First-principles data

| Formula | Symmetry | Case | Theory | Remark | Result |
|---|---|---|---|---|---|
| tetragonal MgHgGe2P4 | I-4 | - | r2SCAN | - | hole conductivity effective mass (directional harmonic mean) 0.275 mₑ; median optical transition energy E_med 3.971 eV |
| hexagonal ScIn3C3 | P63/mmc | constrained to the ScGa3C3 lattice | SCAN+rVV10 | - | hole conductivity effective mass (directional harmonic mean) 0.273 mₑ |
| C7H5As | Pc | - | TASK | doubtful | hole conductivity effective mass (directional harmonic mean) 2.753 mₑ |
| Ge2SeTe | - | sheet, +1.5% uniaxial strain along a shortest lattice vector | PBEsol | - | hole conductivity effective mass (directional harmonic mean) 0.139 mₑ; energy relative to the unstrained structure 1.165 meV atom⁻¹; in-plane uniaxial stress (+ tensile, − compressive) 0.599 N/m |
| cubic Cd4Te3Se | P-43m | - | PBEsol | - | hole conductivity effective mass (directional harmonic mean) 0.130 mₑ |
| triclinic C16H10ZnN4O2 | P-1 | pressure: 2 GPa | r²SCAN+D3(BJ) | - | hole conductivity effective mass (directional harmonic mean) 1.821 mₑ |
| monoclinic C6H5N3OSe | P21 | pressure: 6 GPa | r²SCAN+D3(BJ) | doubtful | hole conductivity effective mass (directional harmonic mean) 4.331 mₑ |
| trigonal AGS (AgGaS2) | P3m1 | uniaxial [11-20] strain of +3%, laterally clamped | SCAN+rVV10 | - | hole conductivity effective mass (directional harmonic mean) 0.565 mₑ; energy relative to the unstrained structure 4.063 meV atom⁻¹; uniaxial stress (tension positive) 2.317 GPa |
| orthorhombic AlGaS2Se | Cmc21 | - | mTASK | - | hole conductivity effective mass (directional harmonic mean) 1.044 mₑ |
| orthorhombic Rb2CsNbO4 | Ama2 | - | vdW-DF2 | - | hole conductivity effective mass (directional harmonic mean) 2.593 mₑ |
| trigonal LaScWO6 | P312 | - | GAM | - | hole conductivity effective mass (directional harmonic mean) 2.631 mₑ |
| trigonal Cd5HgSSe5 | P3m1 | - | PBEsol | doubtful: the gap is so narrow that the bands may be inverted | hole conductivity effective mass (directional harmonic mean) 0.083 mₑ |
| trigonal GeBi2Sb2Te7 | P-3m1 | - | rVV10 | doubtful: the gap is so narrow that the bands may be inverted | hole conductivity effective mass (directional harmonic mean) 0.070 mₑ |
| LaAlP2O6 | R-3m | on the lattice of LaAlB2O6 | PBEsol | doubtful | hole conductivity effective mass (directional harmonic mean) 1.831 mₑ |
| C2H6Zn | P21/c | at 4 GPa | r²SCAN+D4 | doubtful | hole conductivity effective mass (directional harmonic mean) 1.561 mₑ |
| Mg2YAsO6 | R3 | - | HSE06 | doubtful: two programs disagree under PBEsol | hole conductivity effective mass (directional harmonic mean) 3.842 mₑ |